First-principles data

When F1 H4 Na5 (#12) is calculated with SevenNet-l3i5 (machine-learned potential) (remark: without LO-TO splitting), the highest zone-center phonon frequency is 955 cm⁻¹.